1. SnSe2/In2Te3 heterobilayer with polar α-In2Se3-type In2Te3, switching-induced change, dipole away from SnSe2 to toward SnSe2, 2×2/√3×√3R30° cell, polar layer strained: HSE06 on r²SCAN+rVV10 geometries (remark: not checked against measurements; rough, as the gap is nearly or fully closed) shift of the SnSe2 valence band maximum relative to that of the polar layer -0.949 eV, mean electrostatic potential shift Δφ at the atoms of SnSe2 minus that at the atoms of the polar layer 0.944 V
2. wurtzite ZnO in P63mc, N on O's site next to a vacancy of Zn, net spin 0 μB at charge +3 and 1 μB at charge +2, in a metastable form at charge +2: HISS (remark: it has rearranged away from the named sites; the same atoms are lower as another defect; one charge is never the lowest (negative U); such barriers missed their lab check, and real ones can be far lower) hole capture barrier E_b (classical, CCD, initial charge state q = +2) 0.01 eV